Simulation summary

ZnCo2SbO6 [P1], for T = 300 K by r²SCAN+U -> phononic part of the thermal conductivity for heat flow along the crystallographic a axis 6.5 W/mK, LTC along the b-axis 6.8 W/mK, phonon thermal conductivity parallel to c 5.8 W/mK